Q: What does ωB97M-V//ωB97X-D3(BJ) give for the gas-phase ion-pair formation e⁻ + Zn(OtBu)2 → Zn(OtBu)⁻ + OtBu⁺ (rearranged) + e⁻ (remark: not checked against measurements)?
A: The E_th (thermochemical, 0 K) is 7.82 eV.

Q: What does PBE0-D3(BJ) give for the gas-phase reaction ReCp(CO)2(SMe2) → ReCp(CO)(SMe2) + CO (remark: not checked against measurements)?
A: The BDE_298 is 295.1 kJ mol⁻¹ and the entropy of reaction at 298 K and 1 bar is 167 J/(mol K).

Q: What does transition-state theory on rev-vdW-DF2//r²SCAN+rVV10 give for the reaction O-H* + SiH3(NSi2H6) → O-SiH3* + disilazane (first ligand exchange) on a-SiO₂ surface, OH coverage 4.1 nm⁻² (1.45 nm² cell) (remark: r2SCAN+rVV10 missed its lab check on barriers; one patch of a glass that a learned potential made)?
A: The base-10 logarithm of the per-site rate (s⁻¹, per free site) of barrier crossing from the gas at 1 Torr and 100 °C is 1.4, the base-10 logarithm of the per-site rate (s⁻¹, per free site) of barrier crossing from the gas at 1 Torr and 200 °C is 0.9, the base-10 logarithm of the per-site rate (s⁻¹, per free site) of barrier crossing from the gas at 1 Torr and 300 °C is 0.6, the base-10 logarithm of the per-site rate (s⁻¹, per free site) of barrier crossing from the gas at 1 Torr and 400 °C is 0.5, the log10 k (s⁻¹) for barrier crossing from the adsorbed state, 100 °C is 5.4 and the log10 k (s⁻¹) for barrier crossing from the adsorbed state, 200 °C is 6.6.

Task: estimate the hybrid DFT (HSE06) result for hafnium-site phosphorus in ordered Hf₀.₅Zr₀.₅O₂ [Cmmm] (remark: this method missed its lab check).
Answer: maximum stable charge state, q_max 1 e and lowest stable charge state -1 e

Task: estimate the PBEsol on r²SCAN geometries result for Zr substituting for Al at the unstable stacking fault for [001] slip on the (110) plane of ruthenium monoaluminide [Pm-3m] (remark: not checked against measurements; the reference site may not be converged; the straight path's top, though a path that relaxes sideways is lower).
Answer: ΔE_seg (site adjacent to the fault plane, nearest position, negative = segregation favored) 0.165 eV and E_seg at the most stable site near the fault, negative for binding -0.008 eV

Task: estimate the r²SCAN-D4//ωB97X-D3(BJ) result for gaseous RuH2Cl (name: chlorodihydridoruthenium) (remark: not checked against measurements; a species has a lower, rearranged form).
Answer: ionization energy without geometry relaxation 8.59 eV, electron affinity at the fixed neutral geometry 1.34 eV and AEA 2.28 eV

Q: What does DFT (r2SCAN) give for Cd on C's site in C [Fd-3m] (charge +1, 3 unpaired electrons)?
A: The on-site IFC of Cd (isotropic) is 36.7 eV/Å².

Q: What does r²SCAN+rVV10 give for the reaction Ga(CH3)* + 2 F* → Ga vacancy + GaF2(CH3)(g) at a top Ga atom (originally bonded to 6 F) on GaF₃(01-12) surface at a six-coordinate site (2.01 nm² cell) (remark: not checked against measurements; a state may be metastable)?
A: The etch product desorption energy is 4.34 eV.

Q: What does r²SCAN on HSE06 geometries give for a silicon self-interstitial in elemental silicon (charge -1, spin 1/2, about C2v symmetry, nucleus: Si with 4 Si at 2.35 to 2.37 Å, 5.25 Å from the atom with the most spin, mean of 4 alike) (remark: probably depends on the cell's size; sensitive to the k-mesh)?
A: The spin density integrated over the atom's Voronoi cell is 0.017 electrons.

Task: estimate the ωB97M-V/SMD//B3LYP-D4 with no outer waters result for the aqueous conversion of [CdCl3(H2O)3]⁻ (distorted octahedral, singlet) to [CdCl3(H2O)2]⁻ (trigonal bipyramidal, singlet) (balanced by liquid water) (remark: not checked against measurements).
Answer: standard Gibbs energy change (ΔG°, 25 °C) -15.6 kJ mol⁻¹

Q: What does DFT (r2SCAN) give for an H atom (neighbours In at 1.76 Å (which has 4 O), Zn at 1.91 Å (4 O); nearest O at 2.34 and 2.77 Å) at an O vacancy holding one H (charge 0; as H on metal; the missing O was bonded to 1 In and 2 Zn; nearest metals Zn at 1.8 Å, In at 2.2 Å, Zn at 2.5 Å, Zn at 2.8 Å and Zn at 3.0 Å) in a-InGaZnO (In:Ga:Zn = 1:3:6) (remark: not checked against measurements; a learned potential made the glass; it may ionize in a larger cell; this form is never the stable one in HSE06)?
A: The A_iso(¹H) is 10.1 MHz, the ¹H hyperfine coupling tensor principal component (smallest in magnitude) is 8.6 MHz, the intermediate-magnitude principal value of the ¹H hyperfine tensor is 9.2 MHz and the ¹H hyperfine coupling tensor principal component (largest in magnitude) is 12.5 MHz.

Q: What does r²SCAN-D4//ωB97X-D3(BJ) give for the reaction RuF₂(NH₂)(g) + e⁻ → RuF(NH₂)⁻(g) + F(g) (remark: not checked against measurements; a ground state's spin is unsure)?
A: The E_th (thermochemical, 0 K) is 2.65 eV.

Task: estimate the ωB97M-V//ωB97X-D3(BJ) result for the gas-phase dissociative electron attachment e⁻ + Sn(acac) → Sn + acac⁻ (acac: acetylacetonato) (remark: not checked against measurements; an atom's spin-orbit lowering may be too small).
Answer: E_th (thermochemical, 0 K) 0.83 eV

Task: estimate the CCSD(T)//PBE0-D3(BJ) result for the gas-phase reaction Zr(OMe)4(NCMe) → Zr(OMe)4 + MeCN (NCMe: acetonitrile) (remark: not checked against measurements).
Answer: BDE_298 25.9 kJ mol⁻¹

Task: estimate the DFT (r2SCAN) result for a Zn atom (neighbours O at 1.84 and 1.86 Å; nearest metal Ga at 2.56 Å; 1.8 Å from the defect) at an O vacancy (charge +1; the missing O was bonded to 2 Ga and 2 Zn; nearest metals Zn at 1.8 Å, Ga at 2.1 Å, Ga at 2.4 Å, Zn at 2.6 Å and Ga at 3.1 Å) in low-density amorphous InGaZnO₄ (5.53 g/cm³) (remark: a learned potential made the glass; this form is never the stable one in HSE06).
Answer: integrated s spin density within the atom's PAW sphere 0.041 electrons, p-orbital spin population in the atom's PAW sphere 0.061 electrons and d component of the site-projected spin magnetisation (PAW sphere) 0.032 electrons

Task: estimate the rev-vdW-DF2 result for the reaction SiH* → H* + Si* on Si/Ti-terminated C54-TiSi2(131) (axes a < b < c).
Answer: TS Si···H distance (bond cleavage) 1.98 Å, magnitude of the imaginary frequency at the transition state in the rigid-slab approximation 592 cm^-1, net Bader charge of the adsorbate at the transition state -0.49 e and zero-point vibrational energy correction to the forward reaction barrier -0.06 eV